We ran HSE06 on Zn(IO3)2·2H2O (P-1) and found that its calculated band gap is 4.77 eV.
We ran r²SCAN on Li5TaO5 (C2/m) and found that its field gradient Vzz (Ta) is 17.6 ×10²¹ V/m², its field gradient's asymmetry (Ta) is 0.23, its quadrupole coupling size (Ta) is 1348 MHz and its highest NQR line (Ta) is 287 MHz.
We ran r²SCAN on BiBO3 (P2_1/c) and found that its elastic constant (C11) is 128 GPa, its elastic constant (C12) is 31.9 GPa, its elastic constant (C13) is 44.1 GPa, its elastic constant (C22) is 118 GPa, its elastic constant (C23) is 52.7 GPa and its elastic constant (C33) is 73.7 GPa.
When C2H6N10 (P-1) is calculated with r2SCAN+rVV10 shifted to the HSE06 gap, the onset of direct absorption at 1 per μm is 5.75 eV, the calculated onset above band gap is 0.05 eV, the onset of direct absorption at 10 per μm is 6.04 eV, the direct absorption at 589 nm is 0.00 per μm and the efficiency of an ideal solar cell 0.5 μm thick by direct absorption is 0.0 %.